DFT results

## Au1 Cu1 K2 Te2 in C2/m
PBEsol results
formation energy per atom: -0.5 eV per atom

## Co1 Fe1 Mg1 Sc3 in I4/mmm
optB88-vdW results
remark: doubtful: it includes the strain energy of another functional's geometry
formation energy per atom: -0.3 eV per atom

## scheelite-type LuAsO4, with the lattice vectors of LuVO4
HSE12s results
calculated band gap Eg: 6.3 eV

## P2 Te5 in Fdd2
evGW0@r2SCAN results
calculated band gap Eg: 1.1 eV

## In1 O2 V1 in R-3m
r2SCAN results
magnetization M: 0.5 μB per atom

## GaAlP2 in R3m, at 4.5 GPa
PBEsol on HSE06 bands with spin–orbit coupling results
electron mobility (directional average, 300 K): 378.6 cm² V⁻¹ s⁻¹
electron mobility perpendicular to the c axis at 300 K: 357.6 cm² V⁻¹ s⁻¹
μe along c at 300 K: 420.6 cm² V⁻¹ s⁻¹
p-type carrier mobility at 300 K (orientational average): 174.8 cm² V⁻¹ s⁻¹
μh in the basal plane at 300 K: 191.3 cm² V⁻¹ s⁻¹
c-axis μp at 300 K: 141.6 cm² V⁻¹ s⁻¹

## ScHfAuZn in P4mm
optB88-vdW results
remark: doubtful
mean density of states in a window of roughly ±0.2 eV centred on EF: 0.909 states/eV per atom
average vF: 2.581 10⁵ m/s

## Sr2Mg2PdPtSi4 in C222
HSE06 results
mean density of states in a window of roughly ±0.4 eV centred on EF: 0.273 states/eV per atom
highest zone-center phonon frequency of the computed cell: 404.2 cm^-1
E_mix (ref. SrMgPdSi2 and SrMgPtSi2, both I-4m2): -2.360 meV atom⁻¹

## Ba2Ga4Se3STe4 in Pm
PBEsol results
formation energy per atom: -0.9 eV per atom

## Ni2 Ti1 in Fd-3m, -1.6% [001] uniaxial strain
EAM (force field) results
elastic strain energy: 1.576 meV atom⁻¹
stress along the uniaxial loading direction (positive for tension): -2.474 GPa

## Au1 Hf1 Pt2 in P4/mmm, with the lattice vectors of HfPt2Ni
optB88-vdW results
mean density of states in a window of roughly ±0.2 eV centred on EF: 1.069 states/eV per atom
average vF: 2.134 10⁵ m/s

## La2SeO5 in Aem2
rVV10 results
formation energy per atom: -2.7 eV per atom

## Au1 Br3 in P-1, 4.5 GPa
PBEsol+D3(BJ) results
calculated minimum direct band gap: 0.485 eV

## Pb4CdSe5 in R-3m
HSE06 results
calculated minimum direct band gap: 0.785 eV

## Nb2 O6 Sr1 in C2/m
MACE-MPA-0 (machine-learned potential) results
formation energy per atom: -3.0 eV per atom

## Sn2BiSbS5 in R3m
r2SCAN+rVV10 results
mean atomic volume: 26 Å^3/atom

## Ba4MgAl in P4/mmm
HSE06 results
calculated band gap Eg: 0.0 eV

## Ba2Ga3Si in P6/mmm, -3% biaxial strain in the (11-20) plane
LDA results
mean density of states in a window of roughly ±0.4 eV centred on EF: 0.487 states/eV per atom

## Ni2CuAl in I4/mmm, +0.5% biaxial strain in the (001) plane
rev-vdW-DF2 results
mean atomic volume: 11 Å^3/atom

## Ir1 Rb1 S2 in R3m
r2SCAN results
total (electronic + ionic) dielectric constant: 10

## Al2 Ga1 P3 in P3m1, (0001) biaxial strain, ε = -3.6%
PBEsol results
elastic strain energy: 33.50 meV atom⁻¹
mean in-plane stress (negative in compression): -7.585 GPa

## Ag1 Al1 O2 in P3m1
r2SCAN results
mass per unit volume: 6.481 g/cm³
nearest-neighbor distance averaged over all atoms: 1.975 Å
cell parameter a: 2.865 Å
cell parameter along the c axis: 6.015 Å
avg. 1NN shell distance (O site): 2.125 Å

## ordered Li3As0.5Sb0.5 in P-6m2
HSE06 results
calculated minimum direct band gap: 2.198 eV

## Cs2 F6 Na1 Zn1 in Fm-3m, 4 GPa
LDA results
mean atomic volume: 14 Å^3/atom

## gamma′-Ni4N, (001) biaxial strain, ε = -1.2%
SCAN results
remark: doubtful: the cells may be in different spin or electronic states, so their differences needn't come from the stated change
mean density of states in a window of roughly ±0.2 eV centred on EF: 1.348 states/eV per atom
DOS spin polarization near EF: -57.40 %
highest spin moment of any atom: 0.831 Bohr magnetons

## TiZr in Pmma
PBEsol results
mean atomic volume: 20 Å^3/atom

## Be1 Mg3 S3 Te1 in Cm
r2SCAN results
remark: doubtful
direction-averaged hole mass mh (harmonic mean): 0.565 m_0

## In1 Lu1 Mg2 Y2 in P-3m1, (0001) biaxial strain, ε = +1.5%
r2SCAN+SOC results
mean density of states in a window of roughly ±0.2 eV centred on EF: 0.731 states/eV per atom
elastic strain energy: 5.086 meV atom⁻¹
mean in-plane stress (negative in compression): 1.987 GPa

## C6 Mo3 Si2 Ti1 in P3m1, uniaxially strained by +1.5% along [0001], zero transverse strain
HISS+SOC results
calculated band gap Eg: 0.0 eV

## Ca1 Cl1 O2 Sb1 in P2_1/m, (001) biaxial strain, ε = -1%
HSE06 results
calculated band gap Eg: 4.4 eV

## Ag5 Cu3 in P4/mmm
PBEsol results
lowest optical phonon frequency at Γ (imaginary shown as negative): 52.26 cm^-1
phonon resistivity ρph perpendicular to c at T = 300 K: 2.560 uOhm cm
300 K lattice-scattering resistivity along c: 2.450 uOhm cm
e-ph coupling constant: 0.157
electron mean free path at 300 K: 34.58 nm

## Ba2 O6 Ta1 Tl1 in Fm-3m, uniaxially strained by +1.6% along [001], zero transverse strain
PBEsol results
remark: without LO-TO splitting
ω_max(Γ): 785 cm^-1